DFT results

## Ga₃Al₂BAs₆ (P3m1)
MS2 results
hole effective mass mh* harmonically averaged over directions: 0.172 m_0

## B20 RuGe (P2₁3)
HSE12s results
volume: 13.9 A^3/atom

## Al₃PAs₂ (Pmm2)
DFT (LDA) results
average electron effective mass: 0.36 m_0

## Ca₃Sb₂S₄Te₂ (R-3m), +1.5% (0001) biaxial strain, out-of-plane dimension fixed
SCAN+rVV10 results
calculated band gap: 1.09 eV

## CaLiP (P6₃/mmc)
DFT-HSE06 results
bulk modulus K: 53 GPa

## Pb₂Ge₂STe₃ (R3m), (0001) in-plane biaxial strain of +2.4%
DFT-HSE06 results
calculated band gap: 1.17 eV

## α-ThSi2-type LaSi₂
PET-MAD-S 1.6 (machine-learned potential) results
volume: 21.5 A^3/atom

## chalcopyrite CdSnAs₂, +1% strain applied along the [110] axis
PET-OMAD-S+D3(BJ) (machine-learned potential) results
strain energy per atom: 0.549 meV atom⁻¹
stress along the uniaxial loading direction (positive for tension): 0.647 GPa